DFT results

tetragonal Sr2GdCu2NbO8 (space group I4/mcm) | DFT-r2SCAN | electron DOS effective mass: 1.7 m₀ | CB effective density of states at room temperature: 5.8e+19 per cm³ | energy offset of the next same-spin conduction band: 0.02 eV | hole effective mass: 0.65 m₀ | mh* (DOS): 3.2 m₀ | NV (300 K): 1.5e+20 per cm³
monoclinic Ba4PdAs (space group P2/m) | r2SCAN+rVV10 (remark: metallic, and in good metals electrons carry most of the heat) | ratio of bulk to shear moduli (K/G): 2.46 | longitudinal sound velocity: 2.28 km/s | shear sound velocity: 1.17 km/s | Debye sound velocity vD: 1.31 km/s | θD: 107 K | theoretical minimum κL: 0.19 W/m·K
Tl2SiSeS2 (space group P-1) | r2SCAN+rVV10 | mean Bader basin volume V_Bader of Tl: 30.4 Å3 | mean Bader basin volume V_Bader of Si: 6.4 Å3 | mean Bader basin volume V_Bader of Se: 34.1 Å3 | mean Bader basin volume V_Bader of S: 29.4 Å3
K2TlHgBr5 (space group Cmc21) | r2SCAN+rVV10 | centre of gravity of the occupied Hg 5d states with respect to the top of the valence band: -5.93 eV | occupation n_4p per Br atom: 5.6 | centre of gravity of the occupied Br 4p states with respect to the top of the valence band: -1.72 eV
SrIr3P2 (space group C2/m) | DFT-r2SCAN | Ir–P nearest-neighbor distance: 2.27 angstrom | Sr–P nearest-neighbor distance: 2.97 angstrom | Sr–Ir nearest-neighbor distance: 3.04 angstrom
monoclinic K2PbCu2Br6 (space group C2/m) | r2SCAN+rVV10 | mean Bader basin volume V_Bader of K: 23.9 Å3 | mean Bader basin volume V_Bader of Pb: 25.5 Å3 | mean Bader basin volume V_Bader of Cu: 16.2 Å3 | mean Bader basin volume V_Bader of Br: 40.3 Å3
orthorhombic La3CoSn2 (space group Pnma) | DFT-r2SCAN | theoretical band-gap energy (incl. SOC): 0.00 eV
V2CoNi6 (space group Fmmm) | DFT-r2SCAN | V–Co nearest-neighbor distance: 2.43 angstrom | V–Ni nearest-neighbor distance: 2.43 angstrom
tetragonal CsNaAu (space group I4/mmm) | DFT-r2SCAN | L* (CIELAB colour): 50 | CIELAB a*: 38 | CIE b*: -12 | C*ab: 39
monoclinic Li2Pb3USe6 (space group C2/m) | r2SCAN+rVV10 | electron effective mass m*: 11.00 m₀
rhombohedral Mg4TiTa3N8 (space group R-3m) | DFT-r2SCAN | elastic tensor component C11: 504 GPa | elastic tensor component C12: 114 GPa | elastic tensor component C13: 95.4 GPa | elastic tensor component C33: 448 GPa | elastic tensor component C44: 134 GPa | elastic tensor component C14: 3.8 GPa
hexagonal Hf6In2Al (space group P-62m) | DFT-r2SCAN | L* (CIELAB colour): 77 | CIELAB a*: -3 | CIE b*: 15 | C*ab: 15
monoclinic CoRh2Ir8 (space group C2/m) | DFT-r2SCAN | plasma frequency: 3.79 eV | rms band velocity at the Fermi level: 2.82 ×10⁵ m/s | electrical resistivity times electron MFP: 10.7 ×10⁻¹⁶ Ω m² | ħω_p,min: 3.60 eV | maximum plasma energy ħω_p: 3.90 eV | resistivity × MFP along the best axis: 9.98 ×10⁻¹⁶ Ω m²
orthorhombic Ca2Pd2ZnAl (space group Ibam) | DFT-r2SCAN | Pd–Al nearest-neighbor distance: 2.52 angstrom | Pd–Zn nearest-neighbor distance: 2.60 angstrom | Ca–Pd nearest-neighbor distance: 3.11 angstrom
rhombohedral TaBSe (space group R-3m) | r2SCAN+rVV10 | ε1 at 633 nm: 8.5 | ε″(633 nm): 12
hexagonal Sr2LaPd9 (space group P6_3/mmc) | DFT-r2SCAN | mean Bader basin volume V_Bader of Sr: 17.4 Å3 | mean Bader basin volume V_Bader of La: 21.5 Å3 | mean Bader basin volume V_Bader of Pd: 19.4 Å3